Simulation summary

Formula  Symmetry  Functional  Remark  Enthalpy of mixing ΔH_mix from the I4/mmm end members K2MgCl2I2 and K2MgBr2I2 [meV per atom]
K2MgBrClI2  Immm, #71  SevenNet-0 (machine-learned potential)  doubtful: the cell and its end members may not have kept one structure  -0.641